1. Mg2CdO3 (P-3m1): DFT-r2SCAN bulk modulus 158 GPa
2. Ti3CS (Cmcm): DFT-r2SCAN bulk modulus 174 GPa